DFT results

crystal & case & functional & remark & result \\
\hline
B_i at the CoSi₂(111)/Ru(0001) CSL interface (Si-terminated CoSi₂) & 1 solute per 0.86 nm², 7:13 surface unit cell match, twist angle 5.2°, Ru strain 2% and 2% & r2SCAN & not checked against measurements; an idealized interface, with no sites tried inside the Ru; the conductor would break within itself first & ΔEFS of an interstitial solute, bulk CoSi₂ site to CoSi₂ fracture surface (negative if bound) -1.98 eV \\
interstitial F at the coincidence interface of Si-terminated CoSi2(111) with β-Si3N4(0001) & interfacial solute density of one atom per 0.49 nm², 4:1 surface cells in coincidence at 0°, Si₃N₄ side strained by -1.2% and -1.2% & r2SCAN & not checked against measurements; an idealized interface, with no sites tried inside the Si3N4; may not be fully relaxed; the fracture surfaces are metastable; includes a transfer of charge that parted faces wouldn't have & bulk-to-free-surface segregation energy of an interstitial solute, bulk CoSi₂ to Si₃N₄ fracture surface (negative ⇒ segregation favoured) -4.92 eV \\